| formula | space group | case | functional | remark | N(E) within ~0.4 eV of EF [states/eV per atom] |
|---|---|---|---|---|---|
| In6P2As3Sb | P3m1 | - | HSE | - | 0.377 |
| WMo2CrN4 | P3m1 | point defect C_N (site 5 of 8), 4.17% C | AM05 | doubtful: the average over energy may be far from the value at the Fermi level itself, and can even change the other way | 0.486 |
| WAl5 | P6322 | - | LDA+SOC | - | 0.175 |
| Pt7PdGe3Si5 | Pm | neutral point defect V_Si (site 3 of 5), 32-atom cell | GGA-PBEsol | - | 0.240 |